DFT results

formula & symmetry & functional & result \\
\hline
ZrAlAs & P4/nmm & DFT-r2SCAN & net magnetic moment μ 0.00 μ_B/atom \\
HgCd3In2As2S4 & P1 & DFT-HSE06 & calculated E$_{gap}$ 1.26 eV \\